| Formula | Case | Theory | Remark | Result |
|---|---|---|---|---|
| interstitial H in amorphous In-Sn oxide (In:Sn = 9:1) | 153-atom sample no. 1, Fermi level at the conduction band minimum, against ½H2 | r2SCAN | a learned potential made the glass; not checked against measurements; includes a lasting rearrangement of the glass | lowest formation energy over all sites for a hydroxyl next to two trapped electrons at charge -1 0.86 eV |
| H interstitial in amorphous In-Hf-Zn-O (In:Hf:Zn = 3:1:2) | 145-atom supercell, sample 6, EF at the CBM, referenced to ½H₂ | HISS | a learned potential made the glass; not checked against measurements; includes a lasting rearrangement of the glass | lowest formation energy over all sites for a hydroxyl next to two trapped electrons at charge -1 -1.15 eV |
| H interstitial in amorphous In-Ga-Sn-O (In:Ga:Sn = 4:1:1) | 155-atom supercell, sample 3, EF at the CBM, referenced to ½H₂ | HSE06 | a learned potential made the glass; not checked against measurements | min. E_f over sites (charge state +1) -1.52 eV; formation energy at the energetically preferred site for net charge -1, taking only the hydride form for the -1 state 1.21 eV |
| H interstitial in amorphous In-Sn-Zn-O (In:Sn:Zn = 3:1:2) | 145-atom supercell, sample 6, EF at the CBM, referenced to ½H₂ | DD-PBE0 | a learned potential made the glass; not checked against measurements; includes a lasting rearrangement of the glass | lowest formation energy over all sites for a hydroxyl next to two trapped electrons at charge -1 0.22 eV |
| interstitial H in amorphous In-W oxide (In:W = 5:1) | mean over samples, Fermi level at the conduction band minimum, against ½H2 | HSE06 (relaxed in HSE06) | a learned potential made the glass; not checked against measurements; single trapped electrons weren't searched, and may be lower in hybrids | min. E_f over sites (charge state +1) -0.89 eV; formation energy at the energetically preferred site for net charge -1, taking only the hydride form for the -1 state 0.39 eV |
| vacant O site in amorphous In–Ga–Zn oxide (In:Ga:Zn = 2:1:2) | 161-atom supercell, sample 7, EF at the CBM, referenced to ½O₂ | HISS | a learned potential made the glass; not checked against measurements | min. E_f over sites (charge state +2) 2.57 eV |
| oxygen vacancy in amorphous In–Ga–O (In:Ga = 2:1) | 180-atom supercell, sample 7, EF at the CBM, referenced to ½O₂ | DD-PBE0 | a learned potential made the glass; not checked against measurements; corrected for the glass's own relaxation | min. E_f over sites (charge state +2) 1.99 eV |
| interstitial H in non-crystalline In-Si oxide of metal ratio In:Si = 5:1 | 155-atom supercell, sample 2, EF at the CBM, referenced to ½H₂ | r2SCAN | a learned potential made the glass; not checked against measurements; includes a lasting rearrangement of the glass | lowest formation energy over all sites for a hydroxyl next to two trapped electrons at charge -1 -0.16 eV |
| oxygen vacancy in amorphous In–Zn–O (In:Zn = 5:1) | 174-atom supercell, sample 2, EF at the CBM, referenced to ½O₂ | HISS | a learned potential made the glass; not checked against measurements | min. E_f over sites (charge state +2) 2.01 eV |
| interstitial H in amorphous In-Ga-Sn-Zn oxide (In:Ga:Sn:Zn = 2:1:1:2) | 145-atom sample no. 6, Fermi level at the conduction band minimum, against ½H2 | r2SCAN | a learned potential made the glass; not checked against measurements; the trap may ionise in a larger cell; includes a lasting rearrangement of the glass | lowest formation energy over all sites for a hydroxyl next to two trapped electrons at charge -1 0.50 eV |
| interstitial H in non-crystalline In-Si oxide of metal ratio In:Si = 14:1 | 152-atom supercell, sample 5, EF at the CBM, referenced to ½H₂ | HSE06 | a learned potential made the glass; not checked against measurements; includes a lasting rearrangement of the glass | lowest formation energy over all sites for a hydroxyl next to two trapped electrons at charge -1 0.47 eV |
| interstitial H in non-crystalline Sn-Zn oxide of metal ratio Sn:Zn = 1:2 | 154-atom supercell, sample 1, EF at the CBM, referenced to ½H₂ | r2SCAN | a learned potential made the glass; not checked against measurements; the trap may ionise in a larger cell; includes a lasting rearrangement of the glass | lowest formation energy over all sites for a hydroxyl next to two trapped electrons at charge -1 0.07 eV |
| interstitial H in non-crystalline Ga-Zn oxide of metal ratio Ga:Zn = 1:2 | 156-atom supercell, sample 6, EF at the CBM, referenced to ½H₂ | HISS | a learned potential made the glass; not checked against measurements; includes a lasting rearrangement of the glass | lowest formation energy over all sites for a hydroxyl next to two trapped electrons at charge -1 -0.16 eV |
| H interstitial in amorphous In-Ga-Zn-O (In:Ga:Zn = 2:1:1) | 171-atom supercell, sample 5, EF at the CBM, referenced to ½H₂ | HISS | a learned potential made the glass; not checked against measurements | formation energy at the energetically preferred site for net charge -1, taking only the hydride form for the -1 state 0.26 eV |